Calculated properties

amorphous SiO2 of ordinary density, built by bond switching, reaction Si-O + HCl → Si-Cl + H-O of one molecule with one Si-O bond, lowest found in a search over such bonds
functional: rev-vdW-DF2 on r2SCAN+rVV10 geometries
remark: the same calculation in r2SCAN+rVV10 missed its lab check on reaction energies; the glass is a bond-switching model
reaction energy (from the free gas and the empty glass, negative if favourable): 0.00 eV

SiH3I(ads) → SiH3(ads) + I(ads) on NiSi(010) (Ni/Si termination, b < a < c)
functional: rev-vdW-DF2
remark: not checked against measurements; a pose with a barely broken bond is lower
reaction energy (each species adsorbed separately): -0.63 eV

elementary step CH3CH2I* → CH2CH2I* + H* on Rh(111) precovered with 1.9 cyclopentadienyl groups per nm², surface cell area 1.57 nm²
functional: rev-vdW-DF2
remark: not checked against measurements; an adsorbed state may be short-lived
reaction energy (each species adsorbed separately): 0.13 eV

SnF4(001), ligand transfer F* + BCl3 → Cl* + BFCl2, which hands Cl to a top Sn atom (originally bonded to 6 F; already with 1 Cl in place of as many F), 1.65 nm² surface cell
functional: r2SCAN+rVV10
remark: not checked against measurements; the product has a lower form
reaction energy (from the separated reactants to the separated products): 1.07 eV
desorption energy of the gaseous product: 0.72 eV

amorphous Si4O5N2, reaction Si-N + HBr → Si-Br + H-N of one molecule with one Si-N bond, at one 1.75 Å bond picked for a low product, with the attacked Si bonded to 2 O and 2 N, and the leaving N to 3 Si at angles of 88° and 137° to the bond
functional: r2SCAN+rVV10
remark: this method missed its lab check on reaction energies; a learned potential made the glass
reaction energy (from the free gas and the empty glass, negative if favourable): -1.57 eV

CH3CHCHC(CH3)O* → CH3CCHC(CH3)O* + H* on η2-CuAl(001) (Al/Cu-terminated, axis convention b < c < a)
functional: optB88-vdW//rev-vdW-DF2
remark: not checked against measurements
reaction energy (each species adsorbed separately): 0.86 eV

NiCl2* → NiCl* + Cl* on the Ni-terminated (100) surface of δ-Ni2Si (b < a < c setting) with 7.6 CH3/nm² preadsorbed, surface cell area 1.05 nm²
functional: r2SCAN+rVV10//rev-vdW-DF2
remark: this method puts whole depositions too far uphill; the surface itself rearranges; the layer rearranges into a higher form than its reference, and a lower one may exist; the search may have missed a lower arrangement of the layer
reaction energy (each species adsorbed separately): -0.37 eV

Ir–CH3C(O)CHC(CH2)O bond cleavage in Ir(CH3C(O)CHC(CH2)O)(CO)2*, yielding Ir(CO)2* and CH3C(O)CHC(CH2)O*, on Ir(100)
functional: optB88-vdW//rev-vdW-DF2
remark: this method puts whole depositions too far uphill
reaction energy (each species adsorbed separately): -0.28 eV